Q: What does r2SCAN on HSE06 geometries give for Cl on C's site next to vanadium (V, which isn't a vacancy) on Si's site in 4H-SiC in P63mc (4H polytype, charge -1, spin 3/2, on the hexagonal site of C and the hexagonal site of Si, about Cs symmetry, nucleus: C with 4 Si at 1.87 to 1.91 Å, 4.53 Å from the atom with the most spin, mean of 3 alike) (remark: in a test radical the isotropic part was over 25% off the all-electron value)?
A: The isotropic ¹³C hyperfine coupling a is 6.97 MHz and the axial ¹³C hyperfine coupling b (A∥ = a + 2b) is 0.59 MHz.